Simulation summary

(001)-oriented GaInCa₃ surface (Cmcm), film 10.5 angstroms in thickness
functional: HLE17
average DOS within approximately ±0.2 eV of the Fermi level: 0.724 states/eV per atom

(001)-oriented In₄IrCa surface (Pmma), film 14.9 angstroms in thickness
functional: DFT (r2SCAN)
remark: doubtful
average DOS within approximately ±0.2 eV of the Fermi level: 0.484 states/eV per atom

ordered Sn₀.₁Si₀.₄Ge₀.₅ (R3m)
functional: GFN1-xTB (tight binding)
average DOS within approximately ±0.4 eV of the Fermi level: 0.086 states/eV per atom

Ga₂Co₅Fe (I4/mmm), V_{Fe} (q = 0) defect, periodic cell with 32 atoms
functional: DFT (r2SCAN)
mean outward NN displacement Δr around the defect: -0.024 Å
largest host-atom relaxation distance: 0.070 Å

Sn₅Ge₇ (P3), Bi_{Sn} defect (next to 1 Ge and 3 Sn), 1/15 substitution
functional: optB88-vdW
average DOS within approximately ±0.4 eV of the Fermi level: 0.209 states/eV per atom

NbSiSe (P4/nmm), As_{Si} defect, 1/8 substitution
functional: r2SCAN+D3(BJ)-ATM
average DOS within approximately ±0.4 eV of the Fermi level: 0.392 states/eV per atom

InZr₄Ge (P4/mcc)
functional: DFT (PBEsol)
average DOS within approximately ±0.4 eV of the Fermi level: 0.862 states/eV per atom

CuAg₆ (I4/mmm), V_{Ag} (q = 0) defect (site 2 of 3), periodic cell with 35 atoms
functional: r2SCAN+D3(BJ)
average DOS within approximately ±0.4 eV of the Fermi level: 0.255 states/eV per atom

RbLaSe2 (R-3m)
functional: GW (G0W0 from r2SCAN)
theoretical Eg: 3.29 eV

BaSrCa2Cu (P2/m), K substituting for Ba, 1 in 6
functional: PET-OMat-S (machine-learned potential)
energy of substitution: 0.23 eV

Li₃PS₂O₂ (Fmm2)
functional: hybrid DFT (HSE06)
remark: doubtful: it includes the strain energy of another functional's geometry
formation energy per atom: -1.69 eV atom⁻¹

(110)-oriented Ga₃Ru₂Ca surface (Cmcm), film 12.1 angstroms in thickness
functional: r2SCAN+SOC
theoretical Eg: 0.00 eV

(100)-oriented ordered In₀.₆Ga₀.₄As₀.₆Sb₀.₄ surface (Imm2), film 8.6 angstroms in thickness
functional: DFT (PBEsol)
surface energy: 0.47 J/m^2

TaRuCo2 (I4/mmm), neutral Ru vacancy, 32-atom cell, from the pure elements
functional: r2SCAN+SOC
remark: doubtful: it includes the strain energy of another functional's geometry
defect formation energy: 2.26 eV

(100)-oriented Cd₄PbTe₅ surface (Imm2), film 6.9 angstroms in thickness
functional: HSE12
theoretical Eg: 2.04 eV

Co₄Fe₃Si (I4/mmm), V_{Fe} (q = 0) defect (8-fold site), 32-atom cell, μi = μi(pure element)
functional: r2SCAN+rVV10
remark: doubtful: it includes the strain energy of another functional's geometry
defect formation energy: 2.21 eV

(10-10)-oriented ZnPt₂Rh surface (R-3m), film 7.9 angstroms in thickness
functional: DFT (PBEsol)
WF: 5.09 eV

InYAl2N4 (P3m1), neutral Y vacancy, under +3% of biaxial strain in the (0001) plane (on the ordered crystal's own axes), 32-atom cell, from the pure elements
functional: hybrid DFT (HSE06)
remark: doubtful: it includes the strain energy of another functional's geometry
defect formation energy: 9.60 eV

(10-10)-oriented Zn₂Cd₃MgS₆ surface (P31m), film 6.0 angstroms in thickness
functional: hybrid DFT (HSE06)
theoretical Eg (direct): 3.468 eV

Ca2Nb2SnGe (Cmcm)
functional: DFT (PBEsol)
volume per atom: 22.7 Å^3/atom

RhMg₄Ca (Pmma), Cd_{Mg} defect (6-fold site), 1/16 substitution
functional: DFT (PBEsol)
energy of substitution: -0.12 eV

In₃Pd₂Ca₂, (110) film, ≈8-Å-thick layer, indices in the ordered crystal's lattice basis
functional: DFT (PBEsol)
average DOS within approximately ±0.2 eV of the Fermi level: 0.509 states/eV per atom

Ba6PN2 (P-1), neutral O interstitial, 36-atom cell
functional: MS-PBEl
average DOS within approximately ±0.4 eV of the Fermi level: 0.396 states/eV per atom

Pt₃Pd₅Ru (Imm2)
functional: DFT (LDA)
remark: doubtful: it includes the strain energy of another functional's geometry
mixing energy relative to RuPt₈ and RuPd₈ in the I4/mmm structure: -34.32 meV/atom